hexagonal Mn2 Pb1 Sb1 in P6̄m2, -1% equibiaxial strain in (0001); PBE; density of states within about 0.2 eV of the Fermi level 0.540 states/eV per atom; mean Fermi velocity 4.869 10⁵ m/s; spin polarisation near the Fermi level -14.54 %; largest spin moment on one atom 3.297 μB; energy relative to the unstrained cell 1.521 meV/atom; mean in-plane stress, positive in tension -1.024 GPa
hexagonal TiTaAlC (titanium tantalum aluminum carbide) in P6̄m2; PBE; density of states within about 0.2 eV of the Fermi level 0.344 states/eV per atom
CaLi2Si2 in I4/mmm, at 6 GPa; PBEsol; density of states within about 0.2 eV of the Fermi level 0.281 states/eV per atom
C49 ZrSi₂, -1% equibiaxial strain in (001); r2SCAN; density of states within about 0.2 eV of the Fermi level 0.184 states/eV per atom
tetragonal TaRu, +1% equibiaxial strain in (110); PBE; density of states within about 0.2 eV of the Fermi level 0.996 states/eV per atom; mean Fermi velocity 4.977 10⁵ m/s; energy relative to the unstrained cell 2.862 meV/atom; mean in-plane stress, positive in tension 2.850 GPa
cubic perovskite SrNbO₃ in Pm3̄m; PBE; density of states within about 0.2 eV of the Fermi level 0.250 states/eV per atom
Zr6FeTe2 in P-62m, +2.25% shear strain between [0001] and [11-20]; PBEsol; density of states within about 0.2 eV of the Fermi level 0.855 states/eV per atom; energy relative to the unstrained cell 2.553 meV/atom; shear stress 1.741 GPa
tetragonal Nb-Ru-Co-Al compound NbRuCoAl in P4mm, [001] axis strained uniaxially by -1%; PBE; density of states within about 0.2 eV of the Fermi level 0.704 states/eV per atom; mean Fermi velocity 2.877 10⁵ m/s; energy relative to the unstrained cell 1.070 meV/atom; uniaxial stress, positive in tension -2.808 GPa